## cubic Si3As4 [P-43m]
AMSET without the carriers' screening of phonons (r2SCAN's bands fitted to HSE06's, with spin-orbit coupling) results
relative contribution of polar optical phonons to electron scattering in the pure crystal at 600 K: 84 %
n-type power factor anisotropy at 600 K (AMSET, best-axis peak over worst-axis value at the same doping): 1.0
peak n-type thermoelectric power factor S²σ at 600 K along the most favorable axis, from AMSET: 67.1 μW/(cm K²)
σ (AMSET, ne = 10¹⁹ cm⁻³, T = 600 K): 299 S/cm
μe (n = 10¹⁹ cm⁻³, 600 K, AMSET): 187 cm² V⁻¹ s⁻¹

## monoclinic ordered CuInTe1.5S0.5 [C2]
AMSET without the carriers' screening of phonons (r2SCAN's bands fitted to HSE06's, with spin-orbit coupling) results
AMSET-predicted Seebeck coefficient α at 600 K for 10¹⁹ cm⁻³ electron doping: -138 uV/K
polar optical phonon scattering rate of electrons in the pure crystal at 600 K: 26.2 per ps
relative contribution of polar optical phonons to electron scattering in the pure crystal at 600 K: 93 %
σ (AMSET, ne = 10¹⁹ cm⁻³, T = 600 K): 438 S/cm